DFT results

Formula  Space group  Functional  Result  observed
cubic Rh  Fm-3m  r2SCAN  shear modulus 162 GPa; Young's modulus 407 GPa  shear modulus 149 GPa, Young's modulus 379 GPa (fcc, 293 K)
trigonal CuCo<sub>2</sub>Te  P-3m1  r2SCAN  volume 17 Å³/atom  -
monoclinic TaTi<sub>2</sub>O<sub>6</sub> (11-1) surface  C2/m  r2SCAN+U  ionization energy 4.5 eV  -
hexagonal Nb<sub>3</sub>YO<sub>6</sub>  P6<sub>3</sub>22  HSE06  theoretical least direct gap 2.20 eV  -